Calculated properties

Calculations on the orthorhombic CuSe₂(101)/tetragonal LaSF(001) contact with r2SCAN+rVV10 with HSE06 band edges (remark: this method failed a lab check: a barrier's change between two metals on one substrate) yield an electron barrier of 0.124 eV and a hole barrier of 2.23 eV.
With r2SCAN with HSE06 band edges, we obtain for ZrSi₂ in contact with CdSe(0001) (remark: this method failed a lab check: a barrier's change between two contacts on one III–V crystal; this method failed a lab check: a barrier's change between two nitrides or other such compounds on Si or Ge) an electron barrier of -0.397 eV and a hole barrier of 1.81 eV.
With r2SCAN with HSE06 band edges, we obtain for Os in contact with InAs(110) (remark: this method failed a lab check: a barrier's change between two contacts on one III–V crystal; this method failed a lab check: a barrier's change between two nitrides or other such compounds on Si or Ge) an electron barrier of -0.834 eV and a hole barrier of 1.08 eV.
With r2SCAN with HSE06 band edges, we obtain for Hf₃Si₂ in contact with GaP(100) (remark: this method failed a lab check: a barrier's change between two contacts on one III–V crystal; this method failed a lab check: a barrier's change between two nitrides or other such compounds on Si or Ge) an electron barrier of 1.19 eV and a hole barrier of 1.04 eV.
Calculations on the hexagonal Ta₂GaC(0001)/cubic SrO(100) contact with r2SCAN+rVV10 with HSE06 band edges (remark: this method failed a lab check: a barrier's change between two metals on one substrate) yield an electron barrier of 0.506 eV and a hole barrier of 4.27 eV.
With r2SCAN+rVV10 with HSE06 band edges, we obtain for the rhombohedral LiPb(101̄1)/cubic LiF(100) contact (remark: this method failed a lab check: a barrier's change between two metals on one substrate) an electron barrier of 6.31 eV and a hole barrier of 5.53 eV.
Calculations on the tetragonal RuO₂(101)/hexagonal WSe₂(0001) contact with r2SCAN+rVV10 with HSE06 band edges (remark: this method failed a lab check: a barrier's change between two metals on one substrate) yield an electron barrier of 1.18 eV and a hole barrier of 0.238 eV.
With r2SCAN with HSE06 band edges, we obtain for Ga in contact with BAs(110) (remark: this method failed a lab check: a barrier's change between two contacts on one III–V crystal; this method failed a lab check: a barrier's change between two nitrides or other such compounds on Si or Ge) an electron barrier of 1.64 eV and a hole barrier of 0.122 eV.
Calculations on a TiS₂ contact to ML BiOCl with r2SCAN+rVV10 with HSE06 band edges (remark: this method failed a lab check: a barrier's change between two contacts, against spectra) yield an electron barrier of 1.26 eV and a hole barrier of 2.28 eV.
Calculations on the cubic Al(100)/tetragonal MgGeAs₂(110) contact with r2SCAN+rVV10 with HSE06 band edges (remark: this method failed a lab check: a barrier's change between two metals on one substrate) yield an electron barrier of 0.645 eV and a hole barrier of 0.868 eV.
With r2SCAN+rVV10 with HSE06 band edges, we obtain for a Rh(001) coating on CaTiO₃(100) an electron barrier of 0.469 eV.
With r2SCAN+rVV10 with HSE06 band edges, we obtain for the cubic Pt(110)/orthorhombic BaCl₂(001) contact (remark: this method failed a lab check: a barrier's change between two metals on one substrate) an electron barrier of 2.80 eV and a hole barrier of 3.45 eV.
With r2SCAN+rVV10 with HSE06 band edges, we obtain for the cubic Ir₂P(100)/cubic Si(100) contact (remark: this method failed a lab check: a barrier's change between two metals on one substrate) an electron barrier of 0.514 eV and a hole barrier of 0.602 eV.
Calculations on Pnnm CrB4(101) on Fm-3m CaO(100) with r2SCAN+rVV10 with HSE06 band edges (remark: this method failed a lab check: a barrier's change between two metals on one substrate) yield an electron barrier of 2.76 eV and a hole barrier of 2.55 eV.
With r2SCAN+rVV10 with HSE06 band edges, we obtain for a Tl(101̄0) contact to ML SnS₂ (remark: this method failed a lab check: a barrier's change between two contacts, against spectra) an electron barrier of 0.170 eV and a hole barrier of 2.29 eV.
With r2SCAN+rVV10 with HSE06 band edges, we obtain for the cubic Pt(100)/cubic BaZrO₃(100) contact (remark: this method failed a lab check: a barrier's change between two metals on one substrate) an electron barrier of 2.33 eV and a hole barrier of 2.35 eV.
With r2SCAN+rVV10 with HSE06 band edges, we obtain for P63/mmc Ti(10-10) on Fm-3m NaI(100) (remark: this method failed a lab check: a barrier's change between two metals on one substrate) an electron barrier of 1.10 eV and a hole barrier of 3.37 eV.
With r2SCAN+rVV10 with HSE06 band edges, we obtain for a Sc(0001) contact to ML antimonene (remark: the sheet didn't stay whole; this method failed a lab check: a barrier's change between two contacts, against spectra) an electron barrier of 1.07 eV and a hole barrier of 0.403 eV.
With r2SCAN+rVV10 with HSE06 band edges, we obtain for the tetragonal In(001)/orthorhombic InGaN₂(010) [wurtzite (10-10)] contact (remark: this method failed a lab check: a barrier's change between two metals on one substrate) an electron barrier of 0.0565 eV and a hole barrier of 1.54 eV.
Calculations on I4/m Ti5Se4(100) on P42/mnm SnO2(110) with r2SCAN+rVV10 with HSE06 band edges (remark: this method failed a lab check: a barrier's change between two metals on one substrate) yield an electron barrier of -0.413 eV and a hole barrier of 3.27 eV.
Calculations on Y in contact with InAlAs₂(110) with r2SCAN with HSE06 band edges (remark: this method failed a lab check: a barrier's change between two contacts on one III–V crystal; this method failed a lab check: a barrier's change between two nitrides or other such compounds on Si or Ge) yield an electron barrier of 0.261 eV and a hole barrier of 1.10 eV.
With r2SCAN+rVV10 with HSE06 band edges, we obtain for the cubic TiW(100) [bcc (100)]/monoclinic Lu₂SiO₅(101̄) contact (remark: this method failed a lab check: a barrier's change between two metals on one substrate) an electron barrier of 1.68 eV and a hole barrier of 4.84 eV.
With r2SCAN+rVV10 with HSE06 band edges, we obtain for a Hf(0001) coating on KMgF₃(110) an electron barrier of 2.65 eV.
Calculations on the cubic Pt(100)/tetragonal SmSF(001) contact with r2SCAN+rVV10 with HSE06 band edges (remark: this method failed a lab check: a barrier's change between two metals on one substrate; 4f levels left out) yield an electron barrier of -0.0310 eV and a hole barrier of 2.07 eV.
With r2SCAN+rVV10 with HSE06 band edges, we obtain for the hexagonal Ru(101̄1)/cubic SrO(100) contact (remark: this method failed a lab check: a barrier's change between two metals on one substrate) an electron barrier of 2.23 eV and a hole barrier of 2.54 eV.
Calculations on the cubic TaN(100)/cubic CaO(100) contact with r2SCAN+rVV10 with HSE06 band edges (remark: this method failed a lab check: a barrier's change between two metals on one substrate) yield an electron barrier of 1.51 eV and a hole barrier of 3.81 eV.
With r2SCAN+rVV10 with HSE06 band edges, we obtain for the monoclinic Ni₃Sn₄(001)/cubic NaCl(100) contact (remark: this method failed a lab check: a barrier's change between two metals on one substrate) an electron barrier of 2.63 eV and a hole barrier of 4.06 eV.
Calculations on Cmcm ZrSi2(010) on Pmc21 AlGaN2(010) [wurtzite (10-10)], fit 2 with r2SCAN+rVV10 with HSE06 band edges (remark: this method failed a lab check: a barrier's change between two metals on one substrate) yield an electron barrier of 1.27 eV and a hole barrier of 3.11 eV.
Calculations on the cubic Mo₃Si(111)/trigonal CaZn₂P₂(0001) contact with r2SCAN+rVV10 with HSE06 band edges (remark: this method failed a lab check: a barrier's change between two metals on one substrate) yield an electron barrier of 0.818 eV and a hole barrier of 0.678 eV.
Calculations on the cubic BaMoO₃(100)/cubic CaS(100) contact with r2SCAN+rVV10 with HSE06 band edges (remark: this method failed a lab check: a barrier's change between two metals on one substrate) yield an electron barrier of 1.34 eV and a hole barrier of 2.06 eV.
Calculations on the cubic Cu(100)/tetragonal Cu₂HgGeS₄(001) contact with r2SCAN+rVV10 with HSE06 band edges (remark: this method failed a lab check: a barrier's change between two metals on one substrate) yield an electron barrier of -0.0856 eV and a hole barrier of 1.17 eV.
Calculations on Pt2Ge on Si(001) with r2SCAN with HSE06 band edges yield an electron barrier of 0.673 eV and a hole barrier of 0.446 eV.